Relaxed structures from a DFT study of Au on Ti's site at the I2 stacking fault on (0001) in Ti (P63/mmc)

They can include metastable forms and reference structures, such as a clean host or a free molecule. Learned potentials proposed many of the starting structures, and made any amorphous part.

A guest at one site (AuTi119, net moment 0.2 μB), relaxed in r2SCAN:
120
Lattice="8.8077 -5.0851 0 0 10.1703 0 -1.468 -0.8475 23.2781" pbc="T T T"
Ti 5.875 -3.393 2.272
Ti 7.333 -0.85 2.284
Ti 1.469 -0.849 2.273
Ti 4.405 -0.841 2.285
Ti 0 1.697 2.273
Ti 2.932 1.693 2.271
Ti 5.877 1.69 2.284
Ti 1.474 4.235 2.285
Ti 4.402 4.244 2.284
Ti 7.338 4.236 2.273
Ti 0 6.784 2.272
Ti 2.93 6.776 2.284
Ti 4.395 -2.539 4.584
Ti 7.341 -2.544 4.596
Ti -0.001 -0.001 4.627
Ti 2.933 -0.001 4.597
Ti 5.872 -0.001 4.615
Ti 1.466 2.541 4.597
Ti 4.411 2.547 4.584
Ti 7.339 2.545 4.596
Ti -0.001 5.075 4.584
Ti 2.935 5.085 4.615
Ti 5.874 5.083 4.596
Ti 1.468 7.629 4.596
Ti 5.827 -3.366 6.889
Ti 4.386 -0.853 6.938
Ti 7.352 -0.86 6.939
Ti 1.44 -0.832 6.9
Ti -0.001 1.663 6.9
Ti 2.979 1.72 6.889
Ti 5.875 1.712 6.938
Ti 1.454 4.225 6.938
Ti 4.42 4.232 6.938
Ti 7.365 4.252 6.901
Ti -0.001 6.73 6.889
Ti 2.931 6.797 6.939
Ti 7.322 -2.528 9.246
Ti 2.956 0.006 9.247
Ti 7.335 2.521 9.246
Ti 1.483 2.557 9.247
Ti 5.85 5.092 9.246
Ti 1.472 7.605 9.246
Ti 4.397 -2.54 9.28
Au 0 0 9.305
Ti 5.871 0 9.259
Ti 4.409 2.545 9.28
Ti -0.001 5.078 9.28
Ti 2.935 5.085 9.259
Ti 7.325 -4.228 11.647
Ti 2.989 -1.724 11.65
Ti 5.912 -1.712 11.597
Ti 4.37 0.823 11.598
Ti 1.487 0.858 11.645
Ti 7.337 0.891 11.598
Ti 2.898 3.373 11.598
Ti 5.821 3.361 11.65
Ti 0.002 3.45 11.65
Ti 4.44 5.909 11.598
Ti 1.474 5.976 11.597
Ti 0.001 8.457 11.647
Ti 5.874 -3.389 13.938
Ti 1.468 -0.845 13.913
Ti 0.002 1.694 13.913
Ti 2.935 1.694 13.939
Ti 7.341 4.238 13.914
Ti 0.002 6.781 13.938
Ti 4.412 -0.846 13.959
Ti 7.336 -0.843 13.96
Ti 5.871 1.689 13.959
Ti 1.474 4.244 13.959
Ti 4.398 4.24 13.959
Ti 2.938 6.774 13.96
Ti 7.342 -4.237 16.284
Ti 2.931 -1.69 16.286
Ti 5.869 -1.695 16.281
Ti 1.466 0.846 16.283
Ti 4.407 0.849 16.281
Ti 7.341 0.847 16.28
Ti 0.002 3.384 16.286
Ti 2.939 3.392 16.281
Ti 5.877 3.393 16.287
Ti 1.466 5.93 16.281
Ti 4.404 5.934 16.28
Ti 0.002 8.477 16.284
Ti 5.872 -3.39 18.593
Ti 1.468 -0.846 18.592
Ti 4.403 -0.848 18.597
Ti 7.34 -0.849 18.593
Ti 0.001 1.694 18.592
Ti 2.935 1.694 18.59
Ti 5.872 1.696 18.595
Ti 1.468 4.237 18.597
Ti 4.404 4.237 18.595
Ti 7.341 4.238 18.59
Ti 0 6.781 18.593
Ti 2.935 6.781 18.593
Ti 7.339 -4.239 20.918
Ti 2.937 -1.697 20.92
Ti 5.873 -1.694 20.919
Ti 1.47 0.849 20.916
Ti 4.402 0.848 20.918
Ti 7.34 0.845 20.915
Ti -0.002 3.392 20.92
Ti 2.935 3.388 20.918
Ti 5.874 3.391 20.919
Ti 1.47 5.933 20.919
Ti 4.401 5.934 20.915
Ti -0.002 8.476 20.918
Ti 5.871 -3.39 23.233
Ti 1.469 -0.847 23.234
Ti 4.405 -0.848 23.239
Ti 7.339 -0.849 23.238
Ti 0.001 1.695 23.234
Ti 2.937 1.696 23.238
Ti 5.872 1.695 23.233
Ti 1.468 4.238 23.239
Ti 4.403 4.238 23.233
Ti 7.34 4.238 23.24
Ti 0 6.779 23.233
Ti 2.934 6.781 23.238

A guest at one site (AuTi119), relaxed in r2SCAN:
120
Lattice="8.8077 -5.0851 0 0 10.1703 0 -1.468 -0.8475 23.2781" pbc="T T T"
Ti 5.873 -3.39 2.292
Ti 7.348 -0.851 2.274
Ti 1.474 -0.843 2.281
Ti 4.397 -0.843 2.28
Ti 0.007 1.698 2.281
Ti 2.936 1.695 2.339
Ti 5.866 1.699 2.28
Ti 1.468 4.23 2.28
Ti 4.404 4.231 2.28
Ti 7.332 4.233 2.274
Ti 0.001 6.781 2.292
Ti 2.936 6.789 2.274
Ti 7.35 -2.552 4.595
Ti 4.406 -2.53 4.594
Ti -0.045 -0.026 4.564
Ti 2.935 0.017 4.606
Ti 5.915 -0.026 4.564
Ti 1.482 2.533 4.606
Ti 4.389 2.534 4.606
Ti 7.329 2.533 4.594
Ti 0.012 5.081 4.594
Ti 2.935 5.135 4.564
Ti 5.858 5.081 4.594
Ti 1.465 7.641 4.595
Ti 5.871 -3.391 6.933
Ti 7.392 -0.879 6.938
Ti 1.4 -0.826 6.915
Ti 4.47 -0.827 6.914
Ti -0.015 1.625 6.915
Ti 5.885 1.625 6.914
Ti 7.285 4.206 6.937
Ti 1.519 4.285 6.914
Ti 4.349 4.284 6.914
Ti -0.001 6.78 6.933
Ti 2.935 6.841 6.938
Au 2.935 1.695 6.963
Ti 7.36 -2.571 9.269
Ti 4.415 -2.51 9.27
Ti -0.061 -0.035 9.283
Ti 2.934 -0.026 9.251
Ti 5.931 -0.036 9.284
Ti 7.316 2.514 9.269
Ti 1.444 2.554 9.251
Ti 4.426 2.555 9.252
Ti 0.034 5.079 9.27
Ti 5.835 5.078 9.269
Ti 2.935 5.154 9.284
Ti 1.454 7.659 9.269
Ti 7.336 -4.235 11.629
Ti 2.936 -1.681 11.589
Ti 5.872 -1.699 11.631
Ti 4.4 0.85 11.564
Ti 1.472 0.85 11.564
Ti 7.344 0.85 11.631
Ti 0.012 3.383 11.589
Ti 2.936 3.385 11.564
Ti 5.859 3.383 11.59
Ti 1.464 5.935 11.631
Ti 4.409 5.935 11.631
Ti 0 8.47 11.629
Ti 1.469 -0.842 13.945
Ti 4.403 -0.842 13.945
Ti 0.006 1.693 13.945
Ti 2.937 1.696 13.927
Ti 5.867 1.693 13.945
Ti 1.473 4.234 13.945
Ti 4.4 4.235 13.945
Ti 5.873 -3.39 13.966
Ti 7.35 -0.852 13.957
Ti 7.331 4.233 13.956
Ti 0.001 6.781 13.966
Ti 2.937 6.791 13.957
Ti 7.344 -4.237 16.282
Ti 2.936 -1.694 16.277
Ti 5.871 -1.692 16.282
Ti 1.472 0.85 16.272
Ti 4.402 0.85 16.273
Ti 7.337 0.848 16.284
Ti 0.001 3.39 16.277
Ti 2.937 3.387 16.273
Ti 5.872 3.39 16.276
Ti 1.47 5.93 16.282
Ti 4.403 5.931 16.284
Ti 0.002 8.478 16.282
Ti 5.872 -3.39 18.598
Ti 1.469 -0.845 18.593
Ti 4.404 -0.846 18.591
Ti 7.341 -0.848 18.597
Ti 0.002 1.695 18.593
Ti 2.937 1.695 18.593
Ti 5.871 1.694 18.594
Ti 1.469 4.237 18.591
Ti 4.403 4.237 18.594
Ti 7.339 4.237 18.594
Ti 0 6.781 18.598
Ti 2.936 6.782 18.597
Ti 7.342 -4.237 20.919
Ti 2.935 -1.694 20.918
Ti 5.871 -1.694 20.918
Ti 1.469 0.848 20.92
Ti 4.403 0.849 20.918
Ti 7.34 0.848 20.923
Ti 0.001 3.389 20.918
Ti 2.937 3.389 20.918
Ti 5.873 3.391 20.916
Ti 1.468 5.932 20.918
Ti 4.405 5.932 20.923
Ti 0.002 8.477 20.919
Ti 2.938 -3.388 23.236
Ti 5.873 -3.392 23.237
Ti 1.468 -0.841 23.237
Ti 4.404 -0.848 23.23
Ti 0.005 1.692 23.237
Ti 2.932 1.693 23.239
Ti 5.871 1.693 23.236
Ti -1.465 4.238 23.236
Ti 1.468 4.238 23.23
Ti 4.402 4.238 23.236
Ti 7.339 4.237 23.231
Ti -0.001 6.782 23.237

A guest at one site (AuTi119), relaxed in r2SCAN:
120
Lattice="8.8077 -5.0851 0 0 10.1703 0 -1.468 -0.8475 23.2781" pbc="T T T"
Ti 0.001 0 0.022
Ti 5.835 -3.368 2.249
Ti 2.973 1.716 2.25
Ti 0 6.737 2.249
Ti 7.332 -0.87 2.28
Ti 1.461 -0.844 2.275
Ti 4.388 -0.83 2.28
Ti 0 1.687 2.275
Ti 5.895 1.699 2.28
Ti 1.476 4.215 2.28
Ti 7.347 4.242 2.275
Ti 4.419 4.256 2.28
Ti 2.913 6.784 2.28
Ti 7.282 -2.567 4.595
Ti 4.361 -2.518 4.592
Au 0 0 4.604
Ti 5.871 0 4.596
Ti 2.943 0.062 4.596
Ti 1.525 2.517 4.596
Ti 7.39 2.505 4.595
Ti 4.447 2.567 4.592
Ti -0.001 5.036 4.592
Ti 2.936 5.085 4.596
Ti 5.865 5.147 4.595
Ti 1.418 7.59 4.595
Ti 7.337 -0.866 6.925
Ti 1.46 -0.843 6.926
Ti 4.389 -0.837 6.925
Ti 0 1.686 6.926
Ti 5.888 1.702 6.925
Ti 1.469 4.219 6.925
Ti 4.418 4.248 6.925
Ti 7.346 4.241 6.927
Ti 2.919 6.786 6.925
Ti 5.831 -3.367 6.952
Ti 2.976 1.718 6.952
Ti -0.001 6.734 6.952
Ti -0.001 0 9.199
Ti 5.87 -0.001 9.249
Ti 2.934 5.084 9.249
Ti 4.395 -2.54 9.269
Ti 7.345 -2.548 9.269
Ti 2.928 -0.003 9.269
Ti 1.461 2.537 9.269
Ti 4.409 2.546 9.27
Ti 7.34 2.549 9.269
Ti -0.002 5.076 9.269
Ti 5.878 5.082 9.269
Ti 1.466 7.635 9.269
Ti 7.341 -4.239 11.611
Ti 2.938 -1.695 11.62
Ti 5.871 -1.691 11.61
Ti 1.468 0.848 11.61
Ti 4.408 0.849 11.611
Ti 7.34 0.844 11.609
Ti 0.001 3.392 11.62
Ti 2.939 3.393 11.611
Ti 5.872 3.39 11.621
Ti 1.471 5.93 11.61
Ti 4.401 5.934 11.609
Ti 0 8.476 11.611
Ti 5.873 -3.391 13.946
Ti 1.468 -0.846 13.949
Ti 0.001 1.694 13.949
Ti 2.935 1.695 13.946
Ti 5.872 1.694 13.95
Ti 4.403 4.238 13.95
Ti 7.342 4.239 13.95
Ti 0 6.782 13.946
Ti 4.406 -0.847 13.952
Ti 7.34 -0.847 13.95
Ti 1.469 4.239 13.952
Ti 2.936 6.78 13.95
Ti 7.34 -4.236 16.282
Ti 2.936 -1.693 16.282
Ti 5.871 -1.696 16.281
Ti 1.467 0.847 16.279
Ti 4.405 0.847 16.281
Ti 7.34 0.85 16.278
Ti 0.002 3.389 16.282
Ti 2.936 3.391 16.281
Ti 5.872 3.39 16.283
Ti 1.466 5.933 16.281
Ti 4.406 5.932 16.278
Ti 0.001 8.475 16.282
Ti 5.872 -3.391 18.595
Ti 1.468 -0.847 18.595
Ti 4.404 -0.847 18.599
Ti 7.34 -0.848 18.591
Ti 0 1.695 18.595
Ti 2.936 1.695 18.591
Ti 5.871 1.695 18.595
Ti 1.468 4.238 18.599
Ti 4.404 4.237 18.595
Ti 7.339 4.237 18.597
Ti 0 6.781 18.595
Ti 2.936 6.781 18.591
Ti 7.34 -4.246 20.918
Ti 2.936 -1.697 20.919
Ti 5.874 -1.694 20.919
Ti 4.402 0.848 20.919
Ti 7.339 0.842 20.911
Ti 1.473 0.85 20.912
Ti -0.002 3.392 20.919
Ti 2.936 3.388 20.919
Ti 5.879 3.394 20.918
Ti 1.47 5.934 20.919
Ti 4.399 5.935 20.911
Ti -0.007 8.479 20.918
Ti 5.877 -3.394 23.229
Ti 7.34 -0.856 23.234
Ti 1.462 -0.849 23.23
Ti 4.404 -0.848 23.244
Ti -0.005 1.691 23.23
Ti 2.944 1.7 23.234
Ti 5.873 1.702 23.229
Ti 1.468 4.238 23.244
Ti 4.411 4.235 23.229
Ti -0.001 6.787 23.229
Ti 2.928 6.784 23.234

A guest at one site (AuTi119), relaxed in r2SCAN:
120
Lattice="8.8077 -5.0851 0 0 10.1703 0 -1.468 -0.8475 23.2781" pbc="T T T"
Ti 5.872 -3.39 2.281
Ti 7.379 -0.87 2.279
Ti 1.412 -0.82 2.281
Ti 4.459 -0.821 2.281
Ti -0.004 1.633 2.281
Ti 5.875 1.633 2.28
Au 2.936 1.695 2.278
Ti 7.299 4.214 2.278
Ti 1.518 4.272 2.281
Ti 4.352 4.271 2.28
Ti 0 6.78 2.281
Ti 2.936 6.826 2.279
Ti 7.354 -2.557 4.594
Ti 4.407 -2.523 4.595
Ti -0.04 -0.023 4.624
Ti 2.935 0.007 4.599
Ti 5.91 -0.023 4.624
Ti 1.474 2.538 4.599
Ti 4.396 2.538 4.599
Ti 7.324 2.528 4.594
Ti 0.019 5.078 4.595
Ti 2.935 5.13 4.624
Ti 5.851 5.078 4.594
Ti 1.463 7.647 4.594
Ti 5.871 -3.391 6.915
Ti 7.345 -0.852 6.929
Ti 1.471 -0.844 6.928
Ti 4.398 -0.844 6.929
Ti 0.005 1.696 6.928
Ti 2.934 1.694 6.859
Ti 5.865 1.696 6.928
Ti 1.468 4.231 6.929
Ti 4.401 4.232 6.928
Ti 7.331 4.233 6.929
Ti -0.001 6.78 6.915
Ti 2.935 6.787 6.929
Ti 4.405 -2.546 9.263
Ti 7.336 -2.542 9.262
Ti -0.004 -0.002 9.271
Ti 2.935 0.001 9.265
Ti 5.876 -0.003 9.271
Ti 1.468 2.541 9.265
Ti 4.403 2.542 9.264
Ti 7.342 2.542 9.263
Ti -0.002 5.088 9.263
Ti 2.935 5.09 9.271
Ti 5.873 5.088 9.263
Ti 1.466 7.624 9.262
Ti 7.341 -4.237 11.611
Ti 2.936 -1.693 11.609
Ti 5.872 -1.695 11.613
Ti 1.47 0.849 11.61
Ti 4.404 0.849 11.609
Ti 7.341 0.848 11.613
Ti 0.002 3.39 11.609
Ti 2.937 3.39 11.609
Ti 5.872 3.39 11.61
Ti 1.469 5.933 11.613
Ti 4.405 5.933 11.613
Ti 0.001 8.476 11.611
Ti 1.47 -0.849 13.949
Ti 4.403 -0.847 13.947
Ti 0 1.697 13.949
Ti 2.938 1.697 13.949
Ti 5.873 1.694 13.949
Ti 1.468 4.236 13.947
Ti 4.404 4.239 13.949
Ti 7.342 4.239 13.948
Ti 5.873 -3.391 13.951
Ti 7.342 -0.846 13.95
Ti 0 6.782 13.951
Ti 2.938 6.782 13.95
Ti 7.341 -4.237 16.282
Ti 2.936 -1.694 16.281
Ti 5.873 -1.695 16.277
Ti 1.469 0.848 16.282
Ti 4.405 0.849 16.281
Ti 7.341 0.848 16.285
Ti 0.001 3.39 16.281
Ti 2.937 3.39 16.281
Ti 5.873 3.391 16.277
Ti 1.469 5.933 16.277
Ti 4.405 5.933 16.285
Ti 0.001 8.476 16.282
Ti 5.872 -3.387 18.596
Ti 4.409 -0.85 18.588
Ti 1.468 -0.84 18.594
Ti 7.338 -0.848 18.596
Ti 0.007 1.691 18.594
Ti 2.93 1.691 18.594
Ti 5.873 1.698 18.595
Ti 1.468 4.243 18.588
Ti 4.407 4.237 18.595
Ti 7.335 4.235 18.589
Ti 0.002 6.779 18.596
Ti 2.934 6.778 18.596
Ti 7.345 -4.236 20.913
Ti 2.931 -1.691 20.912
Ti 5.88 -1.7 20.918
Ti 4.399 0.85 20.912
Ti 7.34 0.848 20.929
Ti 0.001 3.384 20.912
Ti 2.935 3.385 20.912
Ti 5.864 3.386 20.918
Ti 1.468 5.942 20.918
Ti 4.404 5.933 20.929
Ti 0.005 8.479 20.913
Ti 1.468 0.847 20.981
Ti 2.943 -3.367 23.235
Ti 5.888 -3.408 23.236
Ti 4.44 -0.868 23.205
Ti 1.467 -0.841 23.229
Ti 0.005 1.691 23.229
Ti 2.93 1.691 23.228
Ti 5.855 1.676 23.236
Ti -1.444 4.232 23.235
Ti 4.379 4.232 23.236
Ti 7.303 4.216 23.205
Ti 1.468 4.279 23.205
Ti -0.008 6.804 23.236

A guest at one site (AuTi119), relaxed in r2SCAN:
120
Lattice="8.8077 -5.0851 0 0 10.1703 0 -1.468 -0.8475 23.2781" pbc="T T T"
Ti 5.835 -3.369 2.31
Ti 7.333 -0.87 2.279
Ti 1.463 -0.844 2.286
Ti 4.388 -0.831 2.279
Ti 0.001 1.689 2.286
Ti 2.973 1.717 2.309
Ti 5.895 1.701 2.279
Ti 1.474 4.215 2.279
Ti 7.345 4.241 2.286
Ti 4.42 4.255 2.279
Ti 0 6.738 2.31
Ti 2.913 6.786 2.279
Ti 0 0 4.531
Ti 4.395 -2.538 4.594
Ti 7.343 -2.546 4.599
Ti 2.931 -0.001 4.599
Ti 5.871 -0.001 4.584
Ti 1.464 2.539 4.599
Ti 4.412 2.547 4.594
Ti 7.34 2.546 4.599
Ti -0.001 5.075 4.594
Ti 2.935 5.085 4.584
Ti 5.875 5.084 4.599
Ti 1.466 7.632 4.599
Ti 5.866 -3.387 6.932
Ti 4.404 -0.851 6.925
Ti 1.462 -0.845 6.926
Ti 7.341 -0.845 6.926
Ti -0.001 1.688 6.926
Ti 2.941 1.698 6.932
Ti 5.867 1.695 6.926
Ti 1.465 4.24 6.925
Ti 4.402 4.234 6.926
Ti 7.345 4.24 6.925
Ti 0 6.774 6.932
Ti 2.939 6.78 6.926
Ti 4.404 -2.543 9.268
Ti 7.34 -2.543 9.263
Ti -0.001 -0.001 9.258
Ti 2.935 -0.001 9.262
Ti 5.871 -0.001 9.26
Ti 1.467 2.542 9.262
Ti 4.401 2.541 9.268
Ti 7.338 2.542 9.261
Ti 0 5.086 9.268
Ti 2.934 5.085 9.26
Ti 5.871 5.084 9.261
Ti 1.467 7.628 9.263
Ti 7.34 -4.237 11.611
Ti 2.937 -1.694 11.613
Ti 5.873 -1.694 11.613
Ti 1.468 0.847 11.608
Ti 4.405 0.846 11.613
Ti 7.339 0.849 11.609
Ti 0.001 3.391 11.613
Ti 2.935 3.391 11.613
Ti 5.873 3.391 11.613
Ti 1.47 5.933 11.613
Ti 4.405 5.932 11.609
Ti 0 8.475 11.611
Ti 5.874 -3.391 13.949
Ti 1.467 -0.847 13.949
Ti 7.341 -0.846 13.947
Ti 0 1.694 13.949
Ti 2.936 1.695 13.947
Ti 5.872 1.696 13.949
Ti 4.405 4.238 13.949
Ti 0 6.782 13.949
Ti 2.938 6.78 13.947
Ti 4.405 -0.847 13.954
Ti 1.469 4.238 13.954
Ti 7.34 4.238 13.951
Ti 7.34 -4.246 16.282
Ti 2.937 -1.697 16.282
Ti 5.874 -1.694 16.281
Ti 4.402 0.848 16.282
Ti 7.34 0.843 16.273
Ti 1.473 0.85 16.274
Ti -0.001 3.392 16.282
Ti 2.936 3.388 16.282
Ti 5.879 3.394 16.282
Ti 1.47 5.934 16.281
Ti 4.4 5.935 16.273
Ti -0.007 8.48 16.282
Ti 5.877 -3.394 18.588
Ti 7.34 -0.856 18.593
Ti 1.462 -0.849 18.589
Ti 4.404 -0.848 18.605
Ti -0.004 1.691 18.589
Ti 2.944 1.7 18.594
Ti 5.873 1.701 18.589
Ti 1.468 4.238 18.605
Ti 4.41 4.236 18.589
Ti -0.001 6.787 18.588
Ti 2.929 6.784 18.593
Ti 7.341 4.238 18.659
Ti 7.34 -4.246 20.914
Ti 2.92 -1.679 20.919
Ti 5.865 -1.717 20.918
Ti 7.34 0.805 20.887
Ti 1.505 0.869 20.887
Ti 4.427 0.853 20.918
Ti 0.006 3.368 20.919
Ti 2.952 3.407 20.918
Ti 5.879 3.394 20.913
Ti 1.445 5.938 20.918
Ti 4.367 5.954 20.887
Ti -0.007 8.479 20.914
Ti 5.818 -3.417 23.234
Ti 7.339 -0.892 23.234
Ti 1.471 -0.787 23.234
Ti 4.404 -0.847 23.235
Ti 0.054 1.667 23.234
Ti 2.975 1.718 23.235
Ti 5.923 1.663 23.234
Ti 1.468 4.237 23.235
Au 7.34 4.238 23.24
Ti 4.402 4.298 23.234
Ti -0.051 6.747 23.234
Ti 2.897 6.802 23.234
